First-principles data

Formula & Symmetry & Case & Theory & Lattice thermal conductivity within one 100 nm grain (a) [W/(m K)] & Lattice thermal conductivity within one 100 nm grain (b) [W/(m K)] & Lattice thermal conductivity within one 100 nm grain (c) [W/(m K)] \\
\hline
MgNiO2 & I41/amd, tetragonal & absolute temperature 300 K & r²SCAN+U & 13 & 13 & 12 \\